DFT results

| compound | system | theory | remark | d(Ru–N) of the new bond in the product [Å] |
|---|---|---|---|---|
| β-Si3N4(0001) with 6.0 OH and 6.0 NH per nm² | reaction N-H* + Ru(dmpd)2 → N-Ru(dmpd)* + Hdmpd (Ru(dmpd)2 = bis(2,4-dimethylpentadienyl)ruthenium), 1.50 nm² cell | r2SCAN+rVV10 | the slab has a lower form | 2.27 |